AlAs0.875P0.125/In0.4375Al0.5625P on GaAs(001) / HSE06 + SOC / CBO (In0.4375Al0.5625P relative to AlAs0.875P0.125) 0.078 eV
GaAs/GaP0.5625Sb0.4375 on GaAs(110) / HSE06 + SOC (remark: the electron barrier from the first layer into the second and hole barrier from the first layer into the second missed their lab checks) / CBO (GaP0.5625Sb0.4375 relative to GaAs) 0.292 eV
In0.1875Ga0.8125N/In0.25Al0.5Ga0.25N on In0.1875Ga0.8125N(0001) / HSE06 + SOC (remark: the electron barrier from the first layer into the second missed its lab check) / CBO (In0.25Al0.5Ga0.25N relative to In0.1875Ga0.8125N) 0.340 eV
In0.3125Al0.4375Ga0.25As0.1875P0.8125/AlAs0.875P0.125 on GaAs(001) / HSE06 + SOC / CBO (AlAs0.875P0.125 relative to In0.3125Al0.4375Ga0.25As0.1875P0.8125) -0.150 eV